## nitrogen substituting for carbon with added hydrogen close to the interface of SiO₂ with the (0001) and (000-1) faces of 4H-SiC, in the 4H-SiC, 3.9 Å away from interface 1 with SiO₂, Si face (0001)
TASK results
remark: one site in one model; a metastable level in HSE06; the passivant doesn't stay bonded at the defect; the same calculation in HSE06 missed its lab check
defect level (+1/0) above E_V of 4H-SiC: 0.25 eV